{"compound": "diamond cubic Si", "space_group": "Fd-3m", "system": "Au on Si's site next to C on Si's site, charge -1, spin 1, about C3v symmetry, nucleus: Si with 4 Si at 2.36 Å, 7.69 Å from the atom with the most spin, mean of 6 alike", "method": "hybrid DFT (HSE06)", "remark": "the isotropic part lacks core polarization", "isotropic ²⁹Si hyperfine parameter A_iso [MHz]": -4.02, "A_dip(²⁹Si) (A∥ = A_iso + 2A_dip) [MHz]": -0.90}
{"compound": "4H-SiC", "space_group": "No. 186", "system": "Cu on the Si site, 4H polytype, charge +1, spin 1, on the hexagonal site of Si, about C1 symmetry, nucleus: Si with 4 C at 1.88 to 1.89 Å, 1.88 Å from the atom with the most spin", "method": "hybrid DFT (HSE06)", "remark": "the isotropic part lacks core polarization", "isotropic ²⁹Si hyperfine parameter A_iso [MHz]": 10.4, "A_dip(²⁹Si) (A∥ = A_iso + 2A_dip) [MHz]": -0.31}
{"compound": "α-quartz SiO2", "space_group": "No. 154", "system": "C on the O site complexed with N on the O site, charge 0, spin 1/2, about C1 symmetry, nucleus: Si with 3 O at 1.61 to 1.63 Å and 1 N at 1.76 Å, 2.94 Å from the atom with the most spin", "method": "r2SCAN on HSE06 geometries", "remark": "the isotropic part lacks core polarization", "isotropic ²⁹Si hyperfine parameter A_iso [MHz]": -9.03, "A_dip(²⁹Si) (A∥ = A_iso + 2A_dip) [MHz]": -2.39}
{"compound": "zinc blende SiGe", "system": "C in an interstitial position, an ordered alloy, charge +1, spin 1/2, about C2v symmetry, nucleus: Si with 4 Ge at 2.38 to 2.40 Å, 5.39 Å from the atom with the most spin, mean of 4 alike", "method": "r2SCAN on HSE06 geometries", "remark": "sensitive to the k-mesh; rough, as it's sensitive to the k-mesh; the isotropic part lacks core polarization", "isotropic ²⁹Si hyperfine parameter A_iso [MHz]": -9.69, "A_dip(²⁹Si) (A∥ = A_iso + 2A_dip) [MHz]": -1.69}
{"compound": "beta-Si3N4", "system": "Sb on the N site, charge -3, spin 1/2, on the N site with 3 Si at a mean 1.74 Å, about C1 symmetry, nucleus: Si with 3 N at 1.82 to 1.84 Å and 1 Si at 2.40 Å, 3.04 Å from the atom with the most spin", "method": "DD-PBE0 on HSE06 geometries", "remark": "this charge is never the stable one; the isotropic part lacks core polarization", "isotropic ²⁹Si hyperfine parameter A_iso [MHz]": -34.6, "A_dip(²⁹Si) (A∥ = A_iso + 2A_dip) [MHz]": -10.2}